Simulation summary

When the (112̄0) face of BaMgBiH (P3m1, trigonal) (slab thickness = 12.0 Å) is calculated with HSE06, the surface energy is 0.57 J/m2. When the (100) face of SrScAgTe₃ (P2₁/m, monoclinic) (slab thickness = 16.2 Å) is calculated with PBEsol, the surface energy is 0.61 J/m2. We ran HSE06 on the (112̄0) face of La₂IrAg (R3̄m, rhombohedral) (slab thickness = 6.3 Å) (remark: doubtful: it includes the strain energy of another functional's geometry) and found that its surface energy is 0.92 J/m2. We ran rev-vdW-DF2 on the (001) face of La₂PtPd₂ (Immm, orthorhombic) (slab thickness = 4.0 Å) (remark: doubtful: it includes the strain energy of another functional's geometry) and found that its surface energy is 1.67 J/m2. When the (112̄0) face of Ta₃W₂Mo (P3m1, trigonal) (slab thickness = 6.8 Å) is calculated with r2SCAN+SOC (remark: doubtful: it includes the strain energy of another functional's geometry), the surface energy is 3.02 J/m2. We ran r2SCAN on the (112̄0) face of Ag₂Cu₅ (R3̄m, rhombohedral) (slab thickness = 5.3 Å) and found that its surface energy is 1.34 J/m2. When the (100) surface of BaRh2GeP (I4mm) (4.0 Å film) is calculated with HSE06 (remark: doubtful: it includes the strain energy of another functional's geometry), the surface energy is 1.20 J/m2. When the (112̄0) face of Ru₂PtAg (R3m, rhombohedral) (slab thickness = 4.1 Å) is calculated with BEEF-vdW (remark: doubtful: it includes the strain energy of another functional's geometry), the surface energy is 2.00 J/m2. We ran mBEEF on the (010) surface of Ta2SnO6 (C2/m) (3.8 Å film) (remark: doubtful: it includes the strain energy of another functional's geometry) and found that its surface energy is 0.50 J/m2. When the (010) surface of Sc2S3 (Fddd) (7.7 Å film) is calculated with PET-MAD-S 1.6 (machine-learned potential), the surface energy is 0.58 J/m2. We ran SevenNet-l3i5 (machine-learned potential) on the (100) surface of UCuSb2 (P4/nmm) (4.3 Å film) and found that its surface energy is 0.79 J/m2. When the (100) face of Ba₂Rh (P4₂/mnm, tetragonal) (slab thickness = 10.7 Å) is calculated with MACE-MPA-0 (machine-learned potential), the surface energy is 0.34 J/m2. We ran r2SCAN on the (101̄0) face of Au₇In₆Sb₂ (P3̄m1, trigonal) (slab thickness = 7.9 Å) and found that its surface energy is 0.48 J/m2. When the (112̄0) face of RuIrPd (P3m1, trigonal) (slab thickness = 5.4 Å) is calculated with r2SCAN+SOC (remark: doubtful: it includes the strain energy of another functional's geometry), the surface energy is 2.68 J/m2. When the (11-20) surface of NaGaSi (P63/mmc) (6.1 Å film) is calculated with HISS (remark: doubtful: it includes the strain energy of another functional's geometry), the surface energy is 1.03 J/m2. We ran HSE06 on the (110) surface of AgCuAu2Sn2 (Cmme) (8.0 Å film) (remark: doubtful: it includes the strain energy of another functional's geometry) and found that its surface energy is 0.60 J/m2. When the (112̄0) face of ordered Rb₀.₈K₀.₂H (R3̄m, rhombohedral) (slab thickness = 6.2 Å) is calculated with HSE06, the surface energy is 0.28 J/m2. We ran r2SCAN on the (100) face of RbAgHgTe₂ (C2/m, monoclinic) (slab thickness = 13.7 Å) and found that its surface energy is 0.16 J/m2. When the (100) face of Be₃ZnO₄ (I4̄2m, tetragonal) (slab thickness = 8.0 Å) is calculated with MACE-MPA-0 (machine-learned potential), the surface energy is 2.67 J/m2. We ran r2SCAN+D3(BJ)-ATM on the (010) face of YAlN₂ (Pna2₁, orthorhombic) (slab thickness = 14.0 Å) and found that its surface energy is 1.72 J/m2. We ran r2SCAN+rVV10 on the (110) surface of MgC2 (P42/mnm) (8.3 Å film) and found that its surface energy is 0.92 J/m2. We ran r2SCAN on the (101̄0) face of Mg₆PtAg₂ (P3̄m1, trigonal) (slab thickness = 16.2 Å) (remark: doubtful: the cells may differ in a second way, such as a distortion that only some of them made, so their differences needn't come from the stated change) and found that its surface energy is 0.98 J/m2. We ran HSE06 on the (100) face of AlB₂As₃ (I4̄m2, tetragonal) (slab thickness = 8.9 Å) (remark: doubtful: it includes the strain energy of another functional's geometry) and found that its surface energy is 1.02 J/m2. When the (112̄0) face of Cd₂In₂O₅ (R3m, rhombohedral) (slab thickness = 5.3 Å) is calculated with r2SCAN, the surface energy is 1.03 J/m2.